Compound, Symmetry, System, Method, Work function [eV]
Fe4Ir, "I4/m, No. 87", (120) surface, r2SCAN meta-GGA, 3.91